With r2SCAN, we obtain for AcCsF₄ (P4/mmm) a main component V_zz of the EFG tensor at F of 1.81 ×10²¹ V/m² and an EFG asymmetry parameter η at the F site of 0.88.
Calculations on BaBr₆K₂Sr (P2₁/c) with r2SCAN+rVV10 yield a Ba quadrupolar coupling constant C_Q (absolute value) of 9.23 MHz, a highest-frequency Ba NQR line of 4.90 MHz, a main component V_zz of the EFG tensor at Sr of 1.01 ×10²¹ V/m², an EFG asymmetry parameter η at the Sr site of 0.92, a Sr quadrupolar coupling constant C_Q (absolute value) of 7.48 MHz and a highest-frequency Sr NQR line of 1.16 MHz.
Calculations on La₂RhSn₂ (C2/m) with r2SCAN yield a main component V_zz of the EFG tensor at Rh of 11.7 ×10²¹ V/m² and an EFG asymmetry parameter η at the Rh site of 0.77.
Calculations on Br₃ClGe (Pmn2₁) with r2SCAN+rVV10 shifted to the HSE06 gap yield an energy at which direct absorption first reaches 1 per micrometre of 4.57 eV, a calculated excess of the optical onset over the energy gap of 0.20 eV, an energy at which direct absorption first reaches 10 per micrometre of 4.72 eV, an α at 589 nm (direct transitions only) of 0.00 per μm and an ideal PCE at 0.5 μm absorber thickness (direct transitions only) of 0.0 %.
With r2SCAN, we obtain for Ba6Ni25S27 (Pm-3m) a lightness in the CIE L*a*b* color space of 69, a colour parameter a* of -8, a b* value of 17 and a CIELAB chroma of 19.
Calculations on CuLaO₃Rb (C2/m) with r2SCAN yield a calculated direct gap E_g^dir of 1.19 eV.
Calculations on La6C2O3N (C2/m) with r2SCAN yield a modulus of elasticity in shear of 63.1 GPa, a tensile modulus of 161 GPa, a Poisson ratio (ν) of 0.27, a mass density of 6.80 g/cm³, a bulk modulus of 118 GPa and an A^U of 0.04.
Calculations on BeF₅K₃ (I4/mcm) with r2SCAN yield a closest Be–F contact distance of 1.55 Å and a closest K–F contact distance of 2.60 Å.
Calculations on Ba2Ni2Ge (R-3m) with r2SCAN+rVV10 yield an unscreened Drude plasma energy of 3.46 eV, a lowest unscreened intraband plasma energy over electric-field directions of 1.58 eV, a lowest plasmon frequency of 9.90 eV, a plasmonic FOM (−Re ε/Im ε) at 633 nm of 0.02, a solar absorptance at zero transmittance of 49 % and a visible light transmission (VLT) through a 10 nm film of 39 %.
With r2SCAN, we obtain for CuY₂Zn₃ (Pmm2) a C44 of 38.3 GPa, a C55 of 34.2 GPa and a C66 of 35.9 GPa.
With r2SCAN+rVV10, we obtain for As₄Ba₃Pt (Immm) a worst-axis ρ_0λ of 687 ×10⁻¹⁶ Ω m².
With r2SCAN shifted to the HSE06 gap, we obtain for BrF₃K₂Pd (Amm2) an index of refraction along a at a wavelength of 589 nm of 1.63, a refractive index n_b at 589 nm of 1.71 and an index of refraction along c at a wavelength of 589 nm of 1.88.
Calculations on RhGeRuO6 (P42nm) with r2SCAN yield an avg. Bader vol. (Rh) of 10.8 Å³, an avg. Bader vol. (Ge) of 6.3 Å³, an avg. Bader vol. (Ru) of 10.3 Å³ and an avg. Bader vol. (O) of 10.6 Å³.
Calculations on Cl₅KMnZn (C2/c) with r2SCAN+U+rVV10 yield an electron effective mass m* of 0.55 m₀.
With r2SCAN+rVV10, we obtain for C₆H₂BrClI₂ (P2₁) a ΔE_hull of 288 meV/atom, a crystal binding energy relative to isolated atoms of 4.58 eV per atom, a mass density of 3.28 g/cm³ and a formation energy per atom including spin-orbit coupling of 0.140 eV per atom.
With r2SCAN, we obtain for Sm(OH)2Cl (Pnma) a n(Cl 3p) per atom summed over filled states of 5.5 and an occupied Cl 3p band centre relative to the VBM of -1.34 eV.
With r2SCAN with spin–orbit coupling, we obtain for C7H5NO5Sr (P-1) a valence-band spin splitting of 0.00 meV, a valence-band spin-splitting constant of 0.00 eV Å, a spin-orbit-induced spin splitting in the conduction band of 0.00 meV and a conduction-band spin-splitting constant α of 0.00 eV Å.
With r2SCAN, we obtain for Ta3V2W4 (P-3m1) a bandgap calculated with spin–orbit coupling (SOC) of 0.00 eV.
With r2SCAN, we obtain for Al₄Ga₂O₉ (P-3c1) an electron DOS effective mass of 0.38 m₀, a N_C (300 K) of 5.8e+18 cm^-3, a spacing of the two lowest CBs of 0.95 eV, a hole mass of 3.0 m₀, a density of states effective mass of holes of 8.2 m₀ and a N_v at room temperature of 5.9e+20 cm^-3.
With r2SCAN, we obtain for CoRu₃Y₂ (R-3m) (remark: metallic, and in good metals electrons carry most of the heat) a K/G of 4.25, a v_l of 4.83 km s⁻¹, a shear-wave speed c_s of 2.05 km s⁻¹, an average acoustic velocity of 2.31 km s⁻¹, a Debye temperature of 267 K and a lower limit of lattice thermal conductivity of 0.75 W/m-K.
Calculations on Br₄KTl₂ (P2/m) with r2SCAN+rVV10 yield a closest Tl–Br contact distance of 2.98 Å and a closest K–Br contact distance of 3.23 Å.
Calculations on GeP₃ (Pmm2) with r2SCAN yield an ε′(633 nm) of 11 and an imaginary part of the relative permittivity at 633 nm of 24.
With r2SCAN+rVV10, we obtain for AmAuRaSe₃ (Cmcm) a DOS-weighted average of E − E_F over occupied Se 4p states of -2.65 eV.
With r2SCAN with spin–orbit coupling, we obtain for As₂CaCs₂Zn (Ibam) a valence-band spin splitting of 0.00 meV, a valence-band spin-splitting constant of 0.00 eV Å, a spin-orbit-induced spin splitting in the conduction band of 0.00 meV and a conduction-band spin-splitting constant α of 0.00 eV Å.